First-principles data

| compound | system | functional | remark | result |
|---|---|---|---|---|
| acetylacetone (enol) adsorbed on bare NiSi(010), in the setting Pnma, whose b is the shortest axis | 0.89 intact molecules per nm² | r2SCAN+rVV10 | the thin slab distorts; the surface is metastable, as it has a lower form | shortest bond from adsorbate C to surface Ni 2.16 Å; shortest bond from adsorbate C to surface Si 1.97 Å; shortest bond from adsorbate O to surface Si 1.80 Å |
| bare cobalt(0001) | reaction [C2H5O]* + MoO2Cl2 → Cl* + [C2H5O]MoO2Cl at a full inhibitor layer of ethanol (bound by EtOH → C2H5O* + ½ H2; 5.4 per nm²), cell footprint 1.47 nm², gas pressure set to 10 Pa | transition-state theory on rev-vdW-DF2//r2SCAN+rVV10 | not checked against measurements; from a constrained structure, not a true saddle; the adsorbed precursor is ionized, so this holds only at about one per cell; the separated products may be too high; the top may be a constrained point on the way into the layer; with estimated vibrations | log10(r$_{net}$ / s⁻¹) per site at 250 °C, competing reactions neglected -0.8; log10(r$_{net}$ / s⁻¹) per site at 400 °C, competing reactions neglected -0.6; log10(r$_{net}$ / s⁻¹) per site at 550 °C, competing reactions neglected -0.4 |
| HCN(ads) → CH(ads) + N(ads) on Si-terminated PtSi(011) (axes b < a < c) | - | harmonic transition-state theory on optB88-vdW//rev-vdW-DF2 | the same calculation in rev-vdW-DF2 missed its lab check on barriers; the surface itself rearranges; a lower minimum than the products' lies just after the saddle; a much lower path may exist | log10 of the backward rate constant in site⁻¹ s⁻¹ at 300 °C and unit coverages 8.8 |
| amorphous InGaZnO4 (cooled at 3 K/ps) | Zn atom (bonded to 4 O; to 5 O without the defect; 3.96 Å from the defect) at an O vacancy holding one H (charge +1; as H on metal; the missing O was bonded to 1 In and 2 Ga; nearest metals Ga at 1.5 Å, Ga at 2.0 Å, In at 2.5 Å, In at 3.2 Å and Ga at 3.6 Å) | r²SCAN | not checked against measurements; a learned potential made the glass; includes a lasting rearrangement of the glass; without the cell's charged background, about 0.2 eV higher per unit of positive charge; with the core hole its sign may differ | initial-state Zn 1s core-level binding energy shift relative to the Zn average in the defect-free film -0.04 eV; initial-state chemical shift of the Zn 1s XPS binding energy from the same atom's defect-free value -0.03 eV |